- hexagonal osmium(III) iodide (P6₃/mcm, hexagonal): r²SCAN+D3 volume 33.0 Å3/atom
- orthorhombic Li₂PaBr₆ (Pnnm, orthorhombic): r²SCAN+rVV10 volume 28.4 Å3/atom
- orthorhombic BeSiO₃ (Ibam, orthorhombic): PBE0 volume 10.6 Å3/atom
- triclinic Sc₂Hf₅O₁₃ (P1̄, triclinic): r²SCAN+rVV10 volume 11.2 Å3/atom
- trigonal Ba₂(SO₄)₂·H₂O (P3₁, trigonal): HSEsol volume 14.1 Å3/atom
- triclinic Zr₆Ge₂Si₉P (P1̄, triclinic): r²SCAN volume 17.2 Å3/atom
- NaCo4Si2 (P4/nmm): r²SCAN volume 13.6 Å3/atom
- V3(PO4)2 (R-3m): r²SCAN+U volume 10.3 Å3/atom
- cubic Ti₆O₇ (Fm3̄m, cubic): r²SCAN volume 10.4 Å3/atom
- Sr7ZnIr16O48 (P31m): r²SCAN volume 14.0 Å3/atom
- trigonal Ta₁₅Se₂₈ (P321, trigonal): r²SCAN+rVV10 volume 22.2 Å3/atom
- monoclinic Nb₃Co₃AlSnSb (Cm, monoclinic): r²SCAN volume 16.8 Å3/atom
- trigonal Mg₂SnTe₂I₂ (P3̄m1, trigonal): r²SCAN+rVV10 volume 31.7 Å3/atom
- rhombohedral Zn₂Sc₂O₅ (R3m, rhombohedral): r²SCAN volume 12.2 Å3/atom
- tetragonal BaZr₄Tc₂RuSn (P4/nmm, tetragonal): r²SCAN volume 22.8 Å3/atom
- orthorhombic Hg₃Zn₃Se₄S₂ (Fdd2, orthorhombic): r²SCAN+rVV10 volume 24.3 Å3/atom